First-principles data

formula & symmetry & theory & result \\
\hline
monoclinic GdSCl & P2$_1$/c & HSE06 & computed band-gap energy 3.68 eV \\
Y3GaSe2 & Immm & r2SCAN & distance between the nearest yttrium and gallium atoms 2.88 Å; distance between the nearest yttrium and selenium atoms 2.91 Å \\